Computed values

With mBEEF, we obtain for MoTiGe (space group No. 62) a computed E_gap of 0.0 eV.